{"formula": "RuTi", "sg": "Pm-3m", "case": "Re on Ru's site, rich limits set by the pure elements or spontaneous vacancies, ignoring other compounds", "xc": "RPBE on r2SCAN geometries", "remark": "not checked against measurements", "solution energy of Re under Ru-rich conditions, relative to bulk Re [eV]": 0.48, "solution energy of Re under Ti-rich conditions, relative to bulk Re [eV]": -1.00}